Computed values

chalcopyrite silver thiogallate(1 1 0) surface in I-42d, No. 122, 8.2 Å film / PW91 / computed Eg (direct) 1.702 eV [measured: bulk AgGaS2 (chalcopyrite, I-42d): band gap = 2.7 eV (298 K)]
cubic SZO in Pm-3m, No. 221 / r2SCAN / computed largest spacing between adjacent energy levels near the Fermi level 3.876 eV / computed E_LUMO − E_HOMO 3.876 eV
VNbO4 in P-421m, No. 113, neutral nitrogen at an interstitial site, 24-atom cell / PBEsol / electronic density of states near the Fermi level (within about 0.4 eV) 0.381 states/eV per atom / electron spin polarization in an energy window around EF 76.65 % / total spin magnetic moment of the cell 7.001 μB / largest local magnetic moment (spin contribution) 1.540 μB
SnSiGe4C6 in Cm / PBEsol / mean atomic volume 12.4 A^3/atom
MnCoP in Pnma, No. 62 / r2SCAN / total magnetic moment per atom 1.03 μB per atom [measured: saturation moment per atom = 1 μB (approximate)]
NaLiTaNbO6 in R3, No. 146, substitutional calcium on the sodium site, 1 in 4 / PBEsol / computed largest spacing between adjacent energy levels near the Fermi level 2.754 eV / computed E_LUMO − E_HOMO 0.000 eV
Cd4S2SeTe in Pm, No. 6, neutral cadmium on the tellurium site, 32-atom cell, from the pure elements / LDA (remark: doubtful: it includes the strain energy of another functional's geometry) / formation energy 2.58 eV
Sn2S3Se in Cm, No. 8, two-dimensional (2D) nanosheet, 1 layer / PBE+D3(BJ) / cleaving energy 0.33 J m⁻²
Na2PdC2(11-20) surface in P-3m1, No. 164, 4.5 Å film / PBEsol / VBM depth below vacuum 3.17 eV
Co2NiSi6 in P-3m1, No. 164, substitutional germanium on the silicon site (next to 3 Co, 1 Ni and 6 Si), 16.7% Ge / r2SCAN / electronic density of states near the Fermi level (within about 0.4 eV) 0.216 states/eV per atom
In2SeS in P3m1, No. 156, two-dimensional (2D) nanosheet, 2 layers / PBE+D3(BJ) / cleaving energy 0.30 J m⁻²
Ga3As2Sb in Imm2, (010) surface, 12.3 Å film / PBEsol+D3(BJ) / VBM depth below vacuum 4.51 eV
MoRuNi in C2/m, No. 12 / r2SCAN / formation energy 0.11 eV atom⁻¹
Na2LiN3O6(0 1 0) surface in Imm2, No. 44, 10.3 Å film / r2SCAN+rVV10 / computed energy gap 2.77 eV
TaNBr in P3m1, No. 156 / LDA / formation energy -0.94 eV atom⁻¹
Al7Te10 in R32, No. 155, substitutional silicon on the aluminum site (site 3 of 3), 1 in 14 / PBEsol (remark: doubtful: the moment doesn't fit the electron count, so bands are partly filled on this k-mesh) / total spin magnetic moment of the cell 0.750 μB / largest local magnetic moment (spin contribution) 0.109 μB